First-principles data

At the PBEsol ΔSCF on r2SCAN geometries level, Mg on the Al site paired with N on the O site (Mg_Al–N_O) in rhombohedral perovskite LaAlO3 (charge +2, atom: Al with 4 O at 1.72 to 1.96 Å and 1 N at 1.84 Å, 1.8 Å from the defect) (remark: such values missed their lab check, which had only other elements) shows an Al 2p core-level shift (CLS) referenced to the ideal bulk crystal of 0.16 eV.